Calculated properties

1. Pt2CrTiO6 (P-1): r2SCAN+U ρ_calc 8.99 g/cm3, E_compound − E_competing phases 60 meV/atom, electronic density of states at the Fermi level N(E_F) 0.04 per eV per atom
2. MoMn2C (Pnma): a learned potential, on a structure that the potential relaxed and DFT didn't equilibrium volume V_0 from ML force field relaxation only (no DFT relaxation) 10.44 Å³ per atom, energy of formation ΔE_f from a machine-learned interatomic potential at the geometry optimized with that potential rather than DFT 0.013 eV atom⁻¹, ML-potential decomposition energy (negative if stable, structure relaxed by the potential and not by DFT) 106 meV/atom
3. ZnCr4N3 (Cmcm): r2SCAN maximum magnetic moment on an individual atom 2.33 μB, magnetisation μ_0M 0.00 T, absolute DOS spin polarization at E_F 0.00 %, E(lowest non-FM order) − E(FM) -227.1 meV per magnetic atom
4. VNiP8 (P-31c): r2SCAN maximum magnetic moment on an individual atom 1.16 μB, magnetisation μ_0M 0.08 T, absolute DOS spin polarization at E_F 50 %, E(lowest non-FM order) − E(FM) 35 meV per magnetic atom
5. (101) BaMgSe2 surface (Pnma): r2SCAN+rVV10 (remark: perhaps lowered by a distortion) E_surf 0.61 J/m2
6. Ti2V3P5 (Cmcm): r2SCAN+rVV10 maximum magnetic moment on an individual atom 1.23 μB
7. chromia (P321): r2SCAN+U maximum magnetic moment on an individual atom 2.45 μB, magnetisation μ_0M 0.00 T, E(lowest non-FM order) − E(FM) -86 meV per magnetic atom; vs experiment: Cr2O3 (corundum, R-3c): ordered moment 2.76 μB (for Cr, extrapolated to 0 K)
8. (111) ordered BeSnAs1.5P0.5 surface (C2): r2SCAN+rVV10 (remark: may be polar) E_surf 1.04 J/m2
9. Co2B (I4/mcm): r2SCAN shear elastic modulus 134 GPa, elastic modulus 346 GPa
10. Fe24AsS23 (P4mm): r2SCAN volume per atom 19.6 Å³ per atom
11. BaCo2SnN2 (Pmmn): r2SCAN maximum magnetic moment on an individual atom 1.52 μB, magnetisation μ_0M 0.00 T, absolute DOS spin polarization at E_F 0.00 %, E(lowest non-FM order) − E(FM) -108 meV per magnetic atom
12. SrHgHf2O6 (Cmcm): r2SCAN bulk modulus B_0 179 GPa